LAK gives oxygen vacancy in TiN(001)/m-HfO2(010)/TiN(001) stack with 3.7 extra O atoms per nm² (in m-HfO2, 7.0 Å from the outermost atomic plane of the electrode at interface 2, coordinated by 4 Hf, 9.4×10¹³ cm⁻²) (remark: one site in one model; the defect moves or rebonds away from this site; includes another atom's leaving its site; only metastable here; the charge is unsure) a defect charge state q at the Fermi level of the electrode of 2 e.